First-principles data

Crystal	Space group	Method	Remark	Result
RhMoZr₂	Fm3̄m	r2SCAN	-	formation energy -0.45 eV/atom
NiMgP	Pnma	r2SCAN	-	3d-projected local density of states at the Fermi level per eV per nickel atom 0.65; 3p-projected local density of states at the Fermi level per eV per phosphorus atom 0.48
ZnPd₈As₂	Cm	r2SCAN	-	4d-projected local density of states at the Fermi level per eV per palladium atom 0.37; 3d-projected local density of states at the Fermi level per eV per zinc atom 0.010; 4s-projected local density of states at the Fermi level per eV per arsenic atom 0.095; 4p-projected local density of states at the Fermi level per eV per arsenic atom 0.49
Ti6MnFe5	Immm	r2SCAN	-	volume per atom 12.7 Å³ per atom
Ba5LaSe6	C2/m	r2SCAN+rVV10	-	elastic tensor component C44 37.0 GPa; elastic tensor component C55 36.9 GPa; elastic tensor component C66 26.9 GPa; elastic tensor component C15 -13.8 GPa; elastic tensor component C25 14.5 GPa; elastic tensor component C35 0.2 GPa
scandium bismuthide	P6₃/mmc	HSE06	-	bandgap calculated with spin–orbit coupling (SOC) 0.00 eV
NiCu₂Rb₂Cl₆	P1̄	r2SCAN+U+rVV10	-	minimum copper–chlorine bond distance d_min 2.17 Å; minimum nickel–chlorine bond distance d_min 2.40 Å; minimum rubidium–chlorine bond distance d_min 3.22 Å
Ag₃Y₂HoS₆	C2/m	HSE06	4f levels left out	calculated smallest direct band-gap energy E_g,dir 3.09 eV
Cr₂NiK₂Se₆	C2/m	r2SCAN	-	formation energy -0.88 eV/atom
HgK₂TeSe	P2₁/m	r2SCAN+rVV10	-	Te 5p orbital occupancy per atom 5.0; VBM-referenced center of mass of the occupied Te 5p partial DOS -1.65 eV; Se 4p orbital occupancy per atom 5.2; VBM-referenced center of mass of the occupied Se 4p partial DOS -1.07 eV
CsIClF	R3m	r2SCAN+rVV10	-	Cs 5p orbital occupancy per atom 6.0; VBM-referenced center of mass of the occupied Cs 5p partial DOS -7.05 eV; I 5p orbital occupancy per atom 4.5; VBM-referenced center of mass of the occupied I 5p partial DOS -1.62 eV; Cl 3p orbital occupancy per atom 5.5; VBM-referenced center of mass of the occupied Cl 3p partial DOS -2.30 eV
RuC₆O₆B₂F₈	I4/m	r2SCAN+rVV10	-	pressure derivative of the band gap 35.1 meV/GPa; calculated dE_g/d ln V -0.64 eV; calculated direct-gap volume deformation potential a_V -0.65 eV; modulus of hydrostatic compression 18.1 GPa